| compound | space group | method | mean electron effective mass [m_e] |
|---|---|---|---|
| HfAg2BaSe3S | P1 | r2SCAN | 0.65 |